{"formula": "orthorhombic Mo2C", "xc": "HSE06", "enthalpy of formation [eV atom⁻¹]": -0.13, "observed": "formation enthalpy = -52.3 kJ/mol (orthorhombic, 298 K)"}
{"formula": "ilmenite NiTiO3", "xc": "optB86b-vdW", "enthalpy of formation [eV atom⁻¹]": -2.25, "observed": "formation enthalpy = -1202.4 kJ/mol (298 K)"}
{"formula": "monoclinic Ga2S3", "sg": "Cc", "xc": "revTPSS", "enthalpy of formation [eV atom⁻¹]": -0.67, "observed": "formation enthalpy = -516.3 kJ/mol, or -1.07 eV/atom (298 K)"}
{"formula": "KBO2", "sg": "No. 167", "xc": "vdW-DF2", "enthalpy of formation [eV atom⁻¹]": -2.56, "observed": "formation enthalpy = -981.6 kJ/mol, or -2.543 eV/atom (298.15 K)"}